First-principles data

rutile TiO2–ZrO2 with (100) superlattice ordering, 2 and 1 cation planes in turn, stress-free, space group Pnn2, the ideal rutile cell's axes | DFT-LDA (remark: the same calculation in PBEsol on the r2SCAN+rVV10 structure missed its lab check; the rutile cell can't hold a distortion that may lower it) | optical permittivity along a: 6.38 | optical permittivity along b: 6.45 | optical permittivity along c: 7.01
PH3 on Ir(111) precovered with 0.25 ML O in fcc sites, (2×2) cell, molecular adsorbate, areal density 0.98 nm⁻² | RPBE (remark: at best metastable, as a reacted form is lower in r2SCAN+rVV10) | shortest bond from adsorbate P to surface Ir: 2.27 Å
gas-phase bond fission of WH2Cl2 yielding WH2Cl + Cl | B2GP-PLYP-D3(BJ)//ωB97X-D3(BJ) (remark: not checked against measurements) | bond dissociation energy at 0 K: 4.52 eV
gaseous HfCl3I, name: trichloroiodohafnium | ωB97M-V//ωB97X-D3(BJ) | I 5p share of the orbital emptied by vertical ionization: 87 % | Cl 3p share of the orbital emptied by vertical ionization: 8 % | Hf 5d share of the orbital emptied by vertical ionization: 5 % | root-mean-square radius of the orbital emptied by vertical ionization: 1.8 Å